DFT results

According to r2SCAN meta-GGA, LaPt2Al4Si [P4/nmm, tetragonal] has a DOS at the Fermi level of 0.38 per eV per atom.

At the r2SCAN+rVV10 level, Cd(C4H3N2Cl)2(SCN)2 [P-1, triclinic] shows a shear modulus of elasticity of 6.9 GPa, an E of 17.6 GPa, a Poisson's ratio ν of 0.28, a mass per unit volume of 1.97 g cm⁻³, a bulk modulus −V(∂P/∂V) of 12.3 GPa and a universal anisotropic index of 3.1.